Calculated properties

Calculations on AlAs$_{3}$Ga$_{3}$Sb (Pm, No. 6) with r2SCAN meta-GGA yield a V/N of 24.2 A^3/atom. Calculations on BaSnF6 (R-3m) with r²SCAN-L yield a V/N of 15.0 A^3/atom. Calculations on Mg$_{2}$O$_{7}$SrZr$_{2}$ (Imm2, No. 44) with rigid-ion Morse (force field) (remark: doubtful) yield a V/N of 12.8 A^3/atom. Calculations on Fe2CoMn3 (P2/m) with DFT (PBEsol) (remark: not the ground state; doubtful) yield a V/N of 10.1 A^3/atom. Calculations on Al$_{5}$As$_{3}$P$_{2}$ (I-4m2, No. 119) ((110) in-plane biaxial strain of +1%) with PET-MAD-S 1.6 (machine-learned potential) yield a V/N of 22.2 A^3/atom. With r2SCAN meta-GGA, we obtain for CsNaO$_{4}$Os (I-4, No. 82) ((100) in-plane biaxial strain of -1.5%) a V/N of 22.9 A^3/atom. Calculations on AgAuCl$_{6}$ (R-3, No. 148) with r²SCAN+D3(BJ)-ATM yield a V/N of 23.6 A^3/atom. Calculations on CoGe$_{4}$Ir (P4/mmm, No. 123) with PET-OMat-S (machine-learned potential) yield a V/N of 16.5 A^3/atom.